## CH2 adsorbed on bare Ru(0001), coverage 0.99 per nm², intact
rev-vdW-DF2 results
shortest bond from adsorbate C to surface Ru: 2.07 Å